At the r²SCAN level, AgCoCaGe in No. 129 shows a size of the Co NMR quadrupolar coupling CQ of 16.0 MHz, a position of the highest-frequency peak in the cobalt NQR spectrum of 3.42 MHz, a silver electric field gradient (Vzz) of 12.9 ×10²¹ V/m², an Ag-site field-gradient asymmetry parameter of 0.00, a germanium electric field gradient (Vzz) of 3.42 ×10²¹ V/m² and a Ge-site field-gradient asymmetry parameter of 0.00.
According to r²SCAN, Sn5Mg4 in No. 139 has an ε′(633 nm) of -35 and an ε″(633 nm) of 19.
According to r²SCAN, Au2Ni2Y5 in No. 64 has a hyperbolic window width of 0.00 eV and an interband ε2 averaged over 800–2500 nm of 42.
According to r2SCAN+rVV10, AlGaRb2S4 in No. 70 has a size of the Ga NMR quadrupolar coupling CQ of 7.66 MHz, a position of the highest-frequency peak in the gallium NQR spectrum of 3.87 MHz, an aluminum electric field gradient (Vzz) of 0.42 ×10²¹ V/m², an Al-site field-gradient asymmetry parameter of 0.67, a size of the Al NMR quadrupolar coupling CQ of 1.49 MHz and a position of the highest-frequency peak in the aluminum NQR spectrum of 0.416 MHz.
At the r²SCAN level, CaSn3O13P3 in No. 11 shows a first-neighbor distance r(P–O) of 1.49 Å, a first-neighbor distance r(Sn–O) of 1.98 Å and a first-neighbor distance r(Ca–O) of 2.27 Å.
At the r2SCAN+rVV10 level, UNd2Rb2S6 in No. 12 shows an electron density-of-states effective mass of 4.6 mₑ, a Nc at room temperature of 2.5e+20 per cm³, a spacing of the two lowest conduction bands in the spin channel of the CBM of 0.23 eV, a mh of 20 mₑ, a valence-band density-of-states effective mass of 9.8 mₑ and a Nv at room temperature of 7.7e+20 per cm³.
According to HSE, Cu2YTlF8 in No. 97 has a theoretical band gap of 3.87 eV.
According to r²SCAN, Sn4Ca3Ba2 in No. 14 has a plasma frequency of 1.15 eV, a √⟨v_F²⟩ of 1.38 ×10⁵ m/s, a resistivity–mean free path product (ρλ) of 57.8 ×10⁻¹⁶ Ω m², a smallest intraband plasma frequency of 0.98 eV, a maximum plasma energy ħω_p of 1.31 eV and a resistivity scaling figure of merit ρλ for the best axis of 49.9 ×10⁻¹⁶ Ω m².